DFT results

Task: estimate the HSE06+D3 result for orthorhombic zirconium nitride fluoride (Pmmn, no. 59).
Answer: formation energy per atom -2.6 eV/atom

Task: estimate the r2SCAN+rVV10 result for monoclinic PbBiVO$_{5}$ (C2/m, no. 12).
Answer: mass density 7.53 g/cm^3, E$_{hull}$ (compound itself excluded from the hull) 19 meV per atom and E$_{coh}$ per atom 5.07 eV/atom

Task: estimate the r2SCAN+rVV10 result for the (110) surface of cubic Ra$_{3}$BiN (Pm-3m, no. 221).
Answer: surface energy 0.5 J/m²

Q: What does r2SCAN+U, scaled to measurement give for K2ZnSi2O6 (C2221) (ion: Mn2+)?
A: The r²SCAN+U emission energy E$_{em}$ of Mn²⁺ is 2.26 eV.